Formula	Case	Theory	Remark	net Mo loading per cycle at T = 100 °C [atoms/nm²]	net Mo loading per cycle at T = 200 °C [atoms/nm²]	net Mo loading per cycle at T = 300 °C [atoms/nm²]
thermal ALD of Mo on Mo(110) from MoO2Br2, then CH3CH(CH3)OH	doses: 10 Pa for 2 s then 100 Pa for 10 s, with 5 s purges	a mean-field microkinetic model on optB88-vdW//rev-vdW-DF2 (worse than guessing on published processes)	this model missed its lab check; saturation is unsure, as dense layers rebuild the surface; no growth of Mo; that may be false, as this functional puts deposition too far uphill	0.00	0.00	0.00